Relaxed structures from a DFT study of interstitial O near the interface of HfO2 on Si(001)

They can include metastable forms and reference structures, such as a clean host or a free molecule. Learned potentials proposed many of the starting structures, and made any amorphous part.

A periodic cell (H4Hf39O91Si104, charge +1, net moment 1 μB), relaxed in HSE06:
238
Lattice="10.8885 0 0 0 10.8885 0 -0.3885 -0.5417 31.6355" pbc="T T T"
O 1.464 9.463 0.203
O 6.619 9.712 0.211
Si 0.06 10.281 0.242
O 1.29 4.273 0.347
Si 7.647 8.443 0.444
Si 5.538 0.001 0.603
Si 2.52 3.239 0.626
O 0.4 0.9 0.748
Si 5.984 4.981 0.726
Si 0.034 5.278 0.659
Si 2.504 8.321 0.736
Si 7.613 3.22 0.838
Si 9.385 9.434 1.787
Si 1.363 1.576 1.895
Si 4.019 9.623 1.928
Si 6.687 1.451 2.028
Si 9.408 4.14 2.024
Si 4.121 4.229 2.019
Si 1.22 6.838 1.983
Si 6.724 6.845 1.966
Si 8.142 0.031 3.198
Si 2.62 0.084 3.246
Si 10.812 2.784 3.323
Si 2.661 5.546 3.311
Si 5.338 8.219 3.281
Si 10.711 8.181 3.281
Si 5.309 2.754 3.391
Si 8.106 5.55 3.362
Si 9.452 1.375 4.626
Si 1.22 9.59 4.583
Si 6.748 9.588 4.585
Si 3.929 1.402 4.693
Si 1.291 4.155 4.652
Si 6.704 4.151 4.668
Si 3.984 6.891 4.682
Si 9.434 6.875 4.733
Si 5.352 0.026 5.96
Si 10.775 0.026 5.995
Si 8.066 2.745 5.969
Si 2.595 2.774 6.028
Si 5.326 5.496 6.016
Si 10.81 5.489 6.016
Si 2.575 8.235 5.974
Si 8.04 8.237 6.01
Si 1.228 1.397 7.345
Si 6.692 1.39 7.336
Si 9.428 4.105 7.32
Si 6.689 6.863 7.347
Si 3.969 9.568 7.313
Si 3.967 4.125 7.374
Si 1.254 6.856 7.372
Si 9.406 9.571 7.368
Si 8.059 5.476 8.65
Si 2.604 0.03 8.657
Si 8.03 0.027 8.714
Si 5.326 2.739 8.702
Si 10.757 2.748 8.691
Si 2.599 5.476 8.728
Si 5.296 8.191 8.682
Si 10.752 8.193 8.713
Si 3.93 1.371 10.039
Si 9.401 1.398 10.044
Si 6.705 4.131 10.007
Si 1.256 9.558 10.019
Si 1.22 4.092 10.064
Si 3.974 6.83 10.069
Si 9.393 6.802 10.053
Si 6.638 9.541 10.051
Si -0.102 0.033 11.357
Si 5.253 -0.001 11.401
Si 2.571 2.713 11.412
Si 8.049 2.788 11.366
Si -0.14 5.444 11.424
Si 5.335 5.434 11.393
Si 7.968 8.121 11.377
Si 2.588 8.19 11.385
Si 6.605 1.463 12.631
Si 9.379 9.526 12.588
Si 3.964 4.066 12.73
Si 1.267 6.8 12.733
Si 1.216 1.358 12.804
Si 9.391 4.089 12.806
Si 6.647 6.759 12.818
Si 3.904 9.517 12.8
Si 7.999 0.067 13.799
Si 10.7 8.166 13.95
Si 5.284 2.715 14.128
Si 2.662 5.434 14.093
Si 5.227 8.1 14.14
Si 2.553 -0.01 14.191
Si -0.113 2.747 14.172
Si 8.009 5.386 14.205
Si 6.687 9.613 15.132
Si 9.246 1.336 15.29
Si 9.48 6.781 15.396
Si 1.13 9.429 15.413
Si 3.971 1.32 15.549
Si 1.325 4.109 15.505
Si 6.606 4.032 15.595
Si 3.932 6.736 15.631
Si 8.101 8.341 16.402
Si 10.319 10.595 16.523
Si 1.986 7.626 16.636
Si 5.547 -0.011 16.728
Si 0.343 5.875 16.696
Si 7.679 2.292 16.771
Si 2.912 2.966 16.875
Si 5.143 5.199 17.078
O 9.171 9.482 17.161
O 6.63 1.11 17.3
O 6.956 7.653 17.282
O 4.029 4.02 17.548
O 4.981 9.894 17.928
O 10.573 0.411 17.986
H 8.372 2.828 17.966
H 2.161 8.063 18.036
O -0.025 5.404 18.193
O 2.361 2.312 18.271
O 5.74 5.743 18.502
Hf 5.963 7.968 19.005
Hf 9.214 10.192 19.259
Hf 0.979 1.356 19.413
O 7.71 8.935 19.373
O 3.887 7.844 19.53
O 1.648 10.255 19.486
O 10.559 2.796 19.75
Hf 3.647 9.948 19.658
O 8.063 0.844 19.844
O 8.551 6.106 19.8
O 4.29 1.012 19.928
Hf 10.085 4.813 19.913
O 5.939 2.963 19.986
Hf 3.91 3.125 20.148
O 10.102 8.698 20.237
O 2.45 4.508 20.448
Hf 6.802 4.915 20.395
O 8.476 3.728 20.59
O 5.462 9.677 20.569
O 10.47 0.333 20.735
Hf 6.22 0.852 20.724
O 6.502 7.093 20.717
O 2.058 1.922 21.027
O 4.784 5.008 20.996
Hf 3.301 6.554 21.079
Hf 8.379 7.797 21.124
Hf 9.185 1.968 21.323
Hf 0.82 9.512 21.415
O 0.312 5.209 21.497
O 1.48 7.582 21.529
O 2.899 10.028 21.585
O 7.586 9.83 21.847
O 7.291 1.888 22.125
O 4.013 2.828 22.189
Hf 1.625 3.741 22.235
O 4.376 7.613 22.266
O 6.862 4.889 22.438
O 9.097 6.274 22.364
O -0.255 2.754 22.527
O 5.231 0.42 22.594
Hf 3.195 0.83 22.664
Hf 5.676 9.031 22.683
O 10.118 8.649 22.764
O 3.007 5.367 22.884
Hf 0.117 6.689 22.946
Hf 4.989 4.458 23.168
O 7.389 7.901 23.215
O 0.995 -0.369 23.251
O 9.182 0.713 23.362
O 2.002 2.169 23.623
Hf 8.586 9.694 23.657
Hf 0.178 1.4 24.046
Hf 6.764 1.44 24.031
O 0.827 4.961 24.006
Hf 7.789 5.938 23.96
O 5.996 3.199 24.332
O 1.588 7.636 24.297
O 3.27 -0.315 24.412
O 6.628 10.303 24.396
O 5.672 5.929 24.457
O 4.934 8.515 24.682
O 9.879 6.561 24.777
Hf 2.577 5.893 24.881
O 3.631 4.145 25.049
Hf 1.623 9.515 25.144
O 8.506 4.343 25.164
O 5.091 1.299 25.535
O 0.206 2.766 25.51
O 8.832 9.532 25.635
O 7.957 1.452 25.72
Hf 10.465 4.706 25.712
O 0.717 0.324 25.766
O 7.585 6.935 25.812
Hf 4.787 10.22 25.782
Hf 5.61 7.185 26.042
Hf 4.318 2.914 26.395
O 3.606 6.724 26.448
O 1.366 5.525 26.474
Hf 9.344 7.67 26.486
O 0.293 8.614 26.658
O 3.05 9.377 26.659
Hf 7.747 3.233 26.803
O 5.88 4.114 26.868
O 6.171 9.13 26.972
Hf 7.98 -0.18 27.227
Hf 0.439 1.747 27.332
O 2.454 2.608 27.339
O 9.733 3.303 27.326
O 9.871 5.907 27.463
O 9.795 0.388 27.821
O 4.434 0.276 27.887
O 7.098 1.664 27.98
Hf 2.233 6.508 28.031
O 6.009 6.686 28.096
O 8.8 8.788 28.107
O 1.387 0.096 28.537
Hf -0.111 9.579 28.544
Hf 3.065 9.802 28.601
O 4.688 2.894 28.744
O 7.782 4.296 28.696
O 3.611 5.211 28.693
Hf 5.793 4.822 28.846
O 1.656 8.309 28.877
Hf 10.022 4.539 28.992
O 6.944 -0.484 29.085
O 0.475 2.872 29.085
O 1.136 5.246 29.142
Hf 6.421 8.448 29.085
Hf 5.609 1.092 29.215
Hf 2.446 3.531 29.157
O 4.495 8.668 29.391
O 10.05 9.725 30.375
O 7.427 7.424 30.554
O 2.788 2.469 30.811
O 5.443 4.81 30.807
O 4.755 0.268 30.883
O 9.793 5.077 30.908
H 7.493 2.3 31.034
H 2.767 7.079 31.232

A periodic cell (H4Hf39O90Si104), relaxed in r2SCAN:
237
Lattice="10.8885 0 0 0 10.8885 0 -0.3885 -0.5417 31.6355" pbc="T T T"
O 6.583 9.682 0.061
O 1.233 4.158 0.302
Si 7.712 8.493 0.366
Si 2.457 3.091 0.547
Si 5.436 10.798 0.519
Si 0.019 5.209 0.638
Si 2.439 8.287 0.607
Si 5.924 5.024 0.715
Si 7.531 3.227 0.766
O 0.6 0.138 0.964
Si 1.374 1.353 1.836
Si 9.333 9.503 1.825
Si 6.603 1.419 1.915
Si 4.044 4.164 1.929
Si 1.203 6.811 1.9
Si 6.787 6.873 1.925
Si 3.955 9.547 1.881
Si 9.371 4.069 1.966
Si 8.06 0.058 3.186
Si 10.781 2.648 3.203
Si 2.628 5.503 3.248
Si 5.328 8.188 3.229
Si 10.751 8.207 3.211
Si 2.694 0.068 3.284
Si 5.282 2.744 3.326
Si 8.123 5.526 3.323
Si 1.269 4.07 4.549
Si 9.42 1.356 4.609
Si 6.693 4.131 4.614
Si 3.966 6.846 4.621
Si 6.707 9.546 4.568
Si 1.241 9.584 4.566
Si 3.986 1.389 4.704
Si 9.457 6.866 4.669
Si 8.054 2.739 5.949
Si -0.064 5.447 5.947
Si 2.584 8.202 5.946
Si 5.37 0.007 5.98
Si 10.761 0 5.969
Si 2.586 2.745 5.988
Si 5.316 5.47 5.975
Si 8.051 8.211 5.967
Si 1.221 1.376 7.319
Si 6.707 1.375 7.341
Si 3.957 4.102 7.344
Si 9.426 4.101 7.291
Si 1.262 6.812 7.334
Si 6.685 6.839 7.31
Si 3.964 9.54 7.302
Si 9.404 9.542 7.349
Si 2.597 0.01 8.646
Si 8.057 5.464 8.633
Si 8.044 0.007 8.714
Si 5.319 2.722 8.688
Si 10.758 2.74 8.67
Si 2.605 5.455 8.716
Si 5.304 8.172 8.668
Si 10.757 8.157 8.686
Si 3.926 1.353 10.033
Si 9.412 1.387 10.04
Si 6.702 4.116 9.996
Si 9.393 6.786 10.045
Si 1.254 9.532 10.007
Si 6.642 9.523 10.048
Si 1.222 4.077 10.059
Si 3.981 6.81 10.061
Si -0.092 0.017 11.357
Si 5.256 -0.013 11.402
Si 2.575 2.7 11.418
Si 8.05 2.774 11.363
Si -0.137 5.432 11.424
Si 5.342 5.421 11.396
Si 7.977 8.111 11.383
Si 2.595 8.175 11.382
Si 6.609 1.451 12.64
Si 9.386 9.519 12.6
Si 3.969 4.056 12.742
Si 1.27 6.793 12.738
Si 1.224 1.343 12.814
Si 9.392 4.078 12.81
Si 6.652 6.748 12.827
Si 3.907 9.505 12.807
Si 8.008 0.062 13.817
Si 10.711 8.162 13.97
Si 5.292 2.707 14.148
Si 2.667 5.43 14.106
Si 2.561 -0.02 14.211
Si -0.108 2.737 14.182
Si 8.016 5.378 14.221
Si 5.234 8.095 14.155
Si 6.698 9.606 15.151
Si 9.254 1.331 15.313
Si 9.487 6.774 15.417
Si 1.136 9.427 15.447
Si 1.328 4.104 15.519
Si 3.98 1.311 15.575
Si 6.614 4.027 15.622
Si 3.935 6.735 15.654
Si 8.107 8.332 16.429
Si 10.322 10.593 16.558
Si 0.348 5.868 16.725
Si 1.992 7.623 16.674
Si 5.564 -0.018 16.754
Si 7.694 2.293 16.805
Si 2.912 2.961 16.894
Si 5.146 5.198 17.105
O 9.172 9.477 17.189
O 6.649 1.103 17.334
O 6.955 7.623 17.29
O 4.032 4.014 17.573
O 5.006 9.874 17.947
O 10.559 0.42 18.019
H 8.39 2.833 17.998
H 2.165 8.055 18.078
O -0.02 5.398 18.223
O 2.339 2.321 18.285
O 5.73 5.744 18.535
Hf 5.965 7.966 19.017
Hf 9.197 10.214 19.3
Hf 0.97 1.378 19.445
O 7.701 8.944 19.365
O 1.659 10.277 19.508
O 3.903 7.866 19.557
Hf 3.663 9.975 19.683
O 10.543 2.814 19.767
O 8.533 6.11 19.796
O 8.045 0.88 19.875
O 4.301 1.04 19.899
Hf 10.073 4.829 19.949
O 5.948 2.989 20.009
Hf 3.908 3.145 20.175
O 10.101 8.714 20.257
Hf 6.804 4.927 20.435
O 2.453 4.527 20.456
O 5.478 9.715 20.608
O 8.471 3.744 20.658
O 6.496 7.105 20.743
O 10.461 0.351 20.759
Hf 6.208 0.892 20.759
O 4.786 5.034 21.034
O 2.055 1.938 21.052
Hf 3.324 6.601 21.12
Hf 8.368 7.828 21.147
Hf 9.178 1.976 21.378
Hf 0.841 9.545 21.439
O 0.32 5.252 21.507
O 1.503 7.61 21.544
O 2.932 10.032 21.604
O 7.651 9.829 21.827
O 7.272 1.906 22.192
O 4.022 2.839 22.205
Hf 1.627 3.778 22.25
O 4.391 7.656 22.323
O 9.1 6.299 22.365
O -0.252 2.805 22.539
O 6.858 4.867 22.491
O 5.204 0.432 22.635
Hf 3.158 0.826 22.728
Hf 5.697 9.09 22.735
O 10.174 8.689 22.797
O 3.001 5.404 22.897
Hf 0.125 6.732 22.96
O 1.061 -0.26 23.208
Hf 4.962 4.483 23.203
O 7.403 7.925 23.23
O 9.227 0.741 23.343
O 2.016 2.237 23.659
Hf 8.626 9.737 23.678
O 0.824 5.004 24.018
Hf 7.795 5.968 23.971
Hf 0.191 1.446 24.06
Hf 6.731 1.435 24.096
O 1.596 7.698 24.312
O 6.722 10.314 24.339
O 5.858 3.175 24.431
O 3.248 -0.26 24.499
O 5.669 5.971 24.469
O 9.879 6.606 24.79
O 4.943 8.608 24.753
Hf 2.571 5.956 24.901
O 3.608 4.211 25.054
O 8.502 4.368 25.168
Hf 1.63 9.536 25.259
O 0.233 2.812 25.526
O 5.128 1.25 25.667
O 7.985 1.487 25.722
Hf 10.475 4.745 25.725
O 8.87 9.568 25.664
O 0.616 0.318 25.763
O 7.588 6.967 25.817
Hf 4.643 10.226 25.986
Hf 5.62 7.232 26.054
Hf 4.376 2.975 26.354
O 3.621 6.791 26.446
O 1.363 5.6 26.49
Hf 9.324 7.694 26.52
O 0.313 8.568 26.712
Hf 7.762 3.269 26.829
O 2.957 9.464 26.797
O 5.907 4.194 26.86
O 6.201 9.195 27.017
Hf 7.967 -0.149 27.25
Hf 0.446 1.766 27.35
O 2.487 2.658 27.31
O 9.738 3.336 27.335
O 9.851 5.933 27.468
O 9.755 0.452 27.898
O 4.381 0.272 28.035
O 7.045 1.689 27.956
Hf 2.275 6.609 28.044
O 6.061 6.736 28.092
O 8.811 8.845 28.14
O 1.366 0.169 28.445
Hf -0.084 9.604 28.503
O 4.71 2.951 28.739
O 7.788 4.311 28.715
O 3.641 5.276 28.677
Hf 5.814 4.883 28.848
O 1.716 8.37 28.916
Hf 10.062 4.578 28.994
O 0.502 2.92 29.078
Hf 2.483 3.585 29.116
O 1.157 5.313 29.135
Hf 6.407 8.494 29.117
Hf 3.038 9.935 29.075
O 6.944 -0.428 29.152
Hf 5.599 1.151 29.251
O 4.468 8.575 29.371
O -0.364 9.322 30.437
O 7.51 7.423 30.501
O 2.782 2.434 30.73
O 4.543 0.102 30.766
O 5.417 4.881 30.794
H 7.376 2.323 30.94
O 9.771 5.062 30.903
H 2.855 7.009 31.224
Si 0.976 9.636 31.326

A periodic cell (H8Hf78O181Si208), relaxed in HSE06:
475
Lattice="10.8885 10.8885 0 -10.8885 10.8885 0 -0.3885 -0.5417 31.6355" pbc="T T T"
O -4.354 9.606 0.012
O 6.533 9.618 0.017
O 1.418 9.433 0.222
Si 0.014 10.254 0.24
O 1.381 20.282 0.182
O 1.215 4.16 0.309
O 1.262 15.14 0.299
Si -3.256 8.383 0.417
Si 7.667 8.423 0.419
Si 0.193 21.39 0.41
Si -5.46 10.759 0.472
Si 5.425 10.768 0.486
Si 2.424 3.083 0.569
Si 2.488 14.094 0.614
Si -5.004 4.997 0.739
Si 0 5.2 0.655
Si 2.436 8.256 0.724
O 0.347 11.771 0.7
Si -5.012 15.87 0.746
Si 0.012 16.13 0.669
Si 2.434 19.152 0.724
Si -3.38 14.099 0.795
Si 7.48 14.093 0.784
Si 1.252 1.334 1.7
Si -1.561 9.404 1.738
Si 9.362 9.511 1.719
Si 1.331 12.442 1.832
Si 4.011 4.112 1.937
Si -4.181 6.813 1.919
Si 6.717 6.825 1.91
Si -6.918 9.547 1.903
Si 3.968 9.542 1.904
Si -4.295 12.258 1.893
Si 6.572 12.267 1.912
Si -1.554 4.057 1.956
Si 1.168 6.764 1.968
Si -1.531 14.971 1.972
Si 4.048 15.086 1.982
Si 1.163 17.69 1.994
Si -2.81 10.892 3.13
Si 8.052 10.898 3.15
Si -0.135 2.627 3.171
Si -0.231 8.137 3.239
Si -8.311 10.935 3.199
Si 2.568 10.931 3.196
Si -0.234 19.084 3.236
Si -2.819 5.496 3.318
Si 2.619 5.459 3.274
Si -5.576 8.162 3.256
Si 5.309 8.154 3.252
Si -5.634 13.572 3.311
Si -0.119 13.62 3.282
Si 5.238 13.586 3.325
Si -2.812 16.405 3.317
Si 2.619 16.399 3.31
Si 1.223 4.039 4.54
Si -4.177 9.548 4.541
Si 1.172 9.543 4.532
Si 6.691 9.544 4.548
Si 1.186 20.449 4.545
Si 3.933 6.829 4.632
Si -6.986 12.234 4.648
Si -1.496 12.228 4.575
Si 9.386 12.22 4.572
Si -4.23 14.986 4.59
Si 1.242 15.003 4.618
Si 6.652 14.982 4.604
Si -1.486 6.812 4.69
Si -6.945 6.859 4.661
Si 3.884 12.239 4.652
Si -1.486 17.737 4.682
Si -2.863 2.712 5.93
Si -0.105 5.407 5.948
Si 2.536 8.189 5.929
Si -5.567 10.87 5.931
Si -0.162 10.874 5.947
Si 5.307 10.874 5.933
Si -2.865 13.604 5.927
Si -0.162 -0.009 5.952
Si 2.549 2.721 5.971
Si -5.596 5.447 5.976
Si 5.291 5.442 5.965
Si -8.349 8.21 5.953
Si -2.878 8.193 5.967
Si 8.003 8.203 5.973
Si 2.551 13.62 5.993
Si -0.112 16.354 5.983
Si 1.187 1.359 7.307
Si -1.498 4.067 7.286
Si 3.923 4.08 7.323
Si -4.234 6.822 7.308
Si 1.222 6.793 7.314
Si 6.649 6.82 7.302
Si -6.95 9.534 7.292
Si -1.515 9.528 7.33
Si 3.927 9.521 7.279
Si 9.371 9.534 7.335
Si -4.229 12.245 7.301
Si 1.183 12.245 7.307
Si 6.657 12.242 7.3
Si -1.5 14.967 7.282
Si 3.93 14.974 7.339
Si 1.225 17.713 7.345
Si -2.856 5.447 8.624
Si -8.318 10.891 8.634
Si 2.568 10.883 8.628
Si -2.862 16.338 8.624
Si -0.161 2.718 8.666
Si 2.573 5.44 8.696
Si -0.16 8.146 8.67
Si -5.617 8.157 8.659
Si 5.266 8.155 8.653
Si -2.884 10.884 8.685
Si 8.002 10.887 8.688
Si -5.599 13.596 8.668
Si -0.164 13.611 8.661
Si 5.296 13.596 8.674
Si 2.573 16.334 8.705
Si -0.165 19.054 8.69
Si -1.515 1.37 10.025
Si -4.213 4.102 9.982
Si 1.194 4.064 10.04
Si -6.939 6.799 10.05
Si -1.519 6.774 10.027
Si 3.947 6.796 10.043
Si -9.66 9.531 10.002
Si -4.273 9.513 10.026
Si 1.226 9.519 9.99
Si 6.611 9.51 10.023
Si -6.987 12.234 10.016
Si 3.901 12.228 10.011
Si -1.515 12.26 10.02
Si -4.218 14.991 9.978
Si 1.192 14.953 10.039
Si -1.523 17.665 10.029
Si -0.124 0.01 11.347
Si -0.123 10.893 11.337
Si -2.865 13.656 11.347
Si 2.551 2.692 11.398
Si -2.862 2.767 11.352
Si -5.573 5.411 11.382
Si -0.157 5.425 11.408
Si 5.313 5.411 11.38
Si -2.933 8.104 11.359
Si 7.951 8.104 11.361
Si -8.319 8.169 11.372
Si 2.569 8.166 11.368
Si -5.654 10.869 11.383
Si 5.234 10.866 11.382
Si 2.551 13.577 11.393
Si -0.16 16.314 11.407
Si -1.525 9.505 12.582
Si 9.361 9.505 12.584
Si -4.3 12.331 12.621
Si 6.587 12.328 12.62
Si 3.945 4.043 12.718
Si 1.251 6.78 12.722
Si 3.944 14.929 12.716
Si 1.249 17.669 12.721
Si 1.2 1.34 12.793
Si -1.515 4.073 12.793
Si -4.254 6.743 12.801
Si 6.632 6.742 12.802
Si -7 9.501 12.787
Si 3.888 9.498 12.786
Si 1.199 12.223 12.786
Si -1.518 14.961 12.79
Si -2.899 10.941 13.797
Si 7.988 10.941 13.801
Si -0.194 8.155 13.948
Si -0.196 19.043 13.949
Si 2.65 5.417 14.088
Si -5.666 8.093 14.132
Si 5.221 8.092 14.134
Si -5.614 13.592 14.124
Si 5.272 13.59 14.123
Si 2.647 16.303 14.086
Si -0.125 2.736 14.167
Si -2.887 5.38 14.199
Si -8.345 10.868 14.188
Si 2.543 10.867 14.184
Si -0.126 13.622 14.16
Si -2.889 16.268 14.199
Si -4.212 9.604 15.137
Si 6.676 9.603 15.141
Si -1.648 1.328 15.29
Si -1.647 12.216 15.286
Si -1.418 6.777 15.397
Si -9.769 9.425 15.415
Si 1.121 9.425 15.414
Si -1.42 17.665 15.398
Si 1.31 4.101 15.505
Si -6.924 12.202 15.547
Si 3.961 12.199 15.547
Si 1.306 14.987 15.504
Si -4.294 4.03 15.584
Si -6.965 6.726 15.616
Si 3.926 6.725 15.622
Si -4.293 14.92 15.59
Si 8.104 8.349 16.419
Si -2.784 8.351 16.416
Si -0.568 10.601 16.541
Si 10.319 10.599 16.545
Si 1.987 7.622 16.635
Si 1.983 18.507 16.634
Si 0.335 5.872 16.701
Si -5.341 10.88 16.735
Si 5.545 10.879 16.737
Si 0.331 16.757 16.704
Si -3.211 13.183 16.764
Si 7.674 13.184 16.764
Si 2.909 2.966 16.877
Si 2.906 13.854 16.876
Si 5.14 5.202 17.093
Si 5.137 16.09 17.082
O -1.718 9.492 17.18
O 9.17 9.489 17.186
O -3.916 7.66 17.31
O 6.975 7.66 17.318
O -4.255 12.001 17.3
O 6.627 12.006 17.3
O 4.028 4.018 17.549
O 4.025 14.908 17.543
O -5.896 9.904 17.947
O -0.303 0.413 18.009
H -2.522 2.837 17.957
H 2.185 8.052 18.036
O 4.993 9.906 17.952
O -0.302 11.305 18.005
H -2.514 13.72 17.957
H 2.181 18.939 18.034
O -0.028 5.415 18.205
O -0.031 16.302 18.209
O 2.345 2.311 18.261
O 2.35 13.208 18.271
O -5.161 5.752 18.506
O 5.73 5.753 18.517
Hf -4.922 7.993 19.017
Hf 5.975 7.988 19.03
Hf -1.667 10.222 19.286
Hf 9.224 10.216 19.293
Hf 0.993 1.387 19.441
O -3.176 8.97 19.393
O 7.719 8.963 19.407
Hf 0.992 12.273 19.442
O -9.222 10.288 19.526
O 1.67 10.287 19.523
O -6.991 7.883 19.56
O 3.907 7.882 19.566
Hf -7.219 9.991 19.693
Hf 3.672 9.987 19.696
O -0.319 2.827 19.769
O -2.321 6.134 19.827
O -0.317 13.713 19.779
Hf -0.786 4.844 19.942
O -2.807 11.77 19.878
O 8.076 11.762 19.873
O -6.562 11.939 19.941
O 4.315 11.938 19.945
O -2.313 17.021 19.854
O -4.92 13.889 20.04
O 5.955 13.886 20.027
Hf -0.778 15.731 19.954
Hf -6.946 14.047 20.213
Hf 3.925 14.047 20.198
O -0.783 8.736 20.276
O -0.783 19.624 20.298
Hf -4.074 4.942 20.423
O 2.485 4.55 20.482
O 2.465 15.435 20.48
Hf -4.06 15.83 20.451
O -2.396 3.76 20.623
O -5.411 9.71 20.603
O 5.483 9.717 20.61
O -2.384 14.65 20.649
O -4.378 7.109 20.716
O 6.516 7.111 20.736
O -0.407 0.369 20.761
O -0.403 11.253 20.76
Hf -4.644 11.76 20.772
Hf 6.237 11.773 20.764
O -8.805 12.853 21.049
O 4.799 15.933 21.031
O 4.813 5.048 21.052
Hf 3.334 6.603 21.126
Hf -2.512 7.83 21.143
O 2.077 12.851 21.052
Hf 3.324 17.491 21.122
Hf -2.51 18.725 21.169
Hf -1.685 1.999 21.356
Hf -1.681 12.882 21.372
O 0.336 5.257 21.52
Hf -10.043 9.563 21.462
Hf 0.843 9.561 21.455
O 0.33 16.15 21.539
O 1.509 7.63 21.557
O -7.954 10.06 21.617
O 2.928 10.065 21.619
O 1.506 18.519 21.573
O -3.292 9.89 21.869
O 7.61 9.873 21.889
O -3.579 12.803 22.181
O 7.313 12.807 22.168
O -6.854 13.76 22.241
O 4.026 13.761 22.229
Hf 1.651 3.794 22.27
O -6.479 7.654 22.304
O 4.408 7.662 22.316
Hf 1.647 14.682 22.276
O -1.764 6.33 22.387
O -1.761 17.232 22.423
O -0.234 2.804 22.543
O -4.006 4.932 22.467
O -3.995 15.82 22.496
O -5.658 11.342 22.634
O 5.241 11.352 22.632
O -0.227 13.691 22.557
Hf -5.2 9.093 22.737
Hf 5.692 9.097 22.748
Hf -7.703 11.743 22.727
Hf 3.197 11.75 22.717
O -0.724 8.711 22.809
O -0.717 19.611 22.841
O 3.031 5.426 22.921
O 3.027 16.309 22.923
Hf 0.145 6.744 22.973
Hf 0.148 17.64 22.998
O -3.48 7.947 23.215
O 7.407 7.951 23.248
O -9.824 10.622 23.25
Hf -5.878 15.41 23.222
Hf 5.007 15.401 23.208
O 1.058 10.603 23.27
O -1.65 11.638 23.371
O 9.216 11.638 23.394
O 2.024 2.24 23.659
Hf -2.277 9.747 23.678
Hf 8.609 9.739 23.714
O 2.027 13.12 23.665
O 0.858 5.025 24.036
Hf -3.069 5.986 23.986
Hf -3.06 16.886 24.022
Hf 0.2 1.458 24.072
Hf 0.206 12.347 24.088
Hf -4.129 12.369 24.086
Hf 6.776 12.368 24.079
O 0.855 15.912 24.055
O 1.619 7.709 24.325
O 1.624 18.594 24.343
O -4.221 10.345 24.415
O 6.658 10.346 24.425
O -4.914 14.128 24.401
O 5.995 14.126 24.366
O -5.181 5.98 24.492
O 5.726 5.983 24.515
O -7.599 10.622 24.477
O 3.31 10.616 24.463
O -5.931 8.575 24.732
O -0.979 6.613 24.797
O 4.968 8.572 24.755
O -0.964 17.523 24.841
Hf 2.603 5.975 24.927
Hf 2.607 16.851 24.935
O 3.66 4.231 25.08
O 3.658 15.103 25.09
O -2.355 4.397 25.196
Hf -9.237 9.56 25.25
Hf 1.664 9.572 25.213
O -2.347 15.292 25.214
O 0.243 2.833 25.53
O 0.24 13.719 25.549
O -5.774 12.215 25.582
O 5.114 12.227 25.586
Hf -0.389 4.769 25.744
O -2.017 9.593 25.653
O 8.854 9.591 25.702
O -2.905 12.393 25.739
O -3.265 7.011 25.806
O -10.167 11.269 25.778
O 0.743 11.268 25.799
O 7.975 12.383 25.759
Hf -0.383 15.667 25.767
Hf -6.106 10.262 25.868
Hf 4.797 10.267 25.876
O -3.245 17.911 25.854
Hf -5.234 7.241 26.083
Hf 5.669 7.242 26.106
Hf -6.513 13.875 26.401
Hf 4.353 13.862 26.427
O 1.398 5.621 26.517
O -7.244 6.805 26.481
O 3.644 6.808 26.478
Hf -1.513 7.729 26.511
O 1.403 16.514 26.533
Hf -1.479 18.642 26.57
O 0.324 8.665 26.686
O 0.346 19.582 26.728
Hf -3.103 3.273 26.842
O -7.827 9.463 26.762
O 3.056 9.484 26.753
Hf -3.097 14.162 26.85
O 5.922 15.045 26.896
O -4.956 15.059 26.902
O -4.674 9.181 27.01
O 6.22 9.182 27.044
Hf 0.485 1.803 27.349
O 2.509 2.675 27.342
O -1.118 3.363 27.341
Hf -2.888 10.73 27.265
Hf 8.02 10.748 27.307
Hf 0.468 12.692 27.374
O 2.492 13.553 27.37
O -1.117 14.251 27.362
O -0.999 5.966 27.48
O -0.993 16.857 27.51
O -1.075 11.339 27.845
O -1.054 0.47 27.861
O -6.392 11.195 27.927
O 4.492 11.198 27.938
O -3.779 12.573 27.999
O 7.12 12.581 28.024
Hf 2.306 6.602 28.086
O -4.784 6.718 28.101
O 6.086 6.728 28.136
O -2.07 8.849 28.114
Hf 2.304 17.51 28.099
O 8.908 8.883 28.214
O -9.444 11.08 28.536
Hf -0.071 9.638 28.564
O 1.403 11.059 28.585
O -3.069 4.319 28.723
O 3.664 5.256 28.688
O -3.068 15.204 28.736
O 3.659 16.154 28.687
Hf -0.061 20.594 28.693
Hf -7.752 9.892 28.762
Hf 3.112 9.898 28.75
O -6.155 13.819 28.768
O 4.727 13.823 28.766
Hf -5.046 4.873 28.88
O 1.672 8.402 28.926
Hf -5.047 15.757 28.89
Hf -0.813 4.601 29.006
O -9.223 8.426 28.975
Hf -0.817 15.493 29.031
O 0.521 2.946 29.08
O -3.936 10.434 29.147
O 0.516 13.838 29.105
Hf 2.495 3.586 29.165
O 1.187 5.322 29.166
Hf -4.457 8.466 29.155
Hf 6.389 8.482 29.187
O 6.955 10.439 29.167
Hf 2.487 14.49 29.185
O 1.186 16.225 29.176
O -6.432 8.509 29.282
O 4.426 8.528 29.324
Hf -5.245 12.028 29.26
Hf 5.641 12.037 29.273
O -0.858 9.699 30.362
O -3.415 7.357 30.527
O 7.502 7.398 30.529
O 10.241 10.232 30.525
O -6.362 10.931 30.706
O 4.539 10.959 30.728
O -5.493 4.844 30.808
O -8.119 13.315 30.762
O 2.803 13.368 30.799
O -5.485 15.726 30.816
O -1.097 5.087 30.909
H 7.299 13.193 30.948
O -1.101 16.007 30.927
H -3.545 13.215 30.959
H 2.687 7.033 31.201
H 2.69 17.92 31.209
